crystal	system	method	remark	shortest distance from the molecule's Hf to the surface's Cu [Å]	height of the precursor's Hf above the undisturbed layer's top heavy atom [Å]	net Bader charge of the adsorbed molecule [e]
bare Cu(111)	HfCl4 adsorbed on a full inhibitor layer of 1-hexene (bound by BuCHCH2 → C6H11* + ½ H2; 2.7 per nm²), less one molecule per cell,, 1.48 nm² cell	r²SCAN+rVV10	the inhibitors move aside, over an unknown barrier	2.76	-2.7	-0.35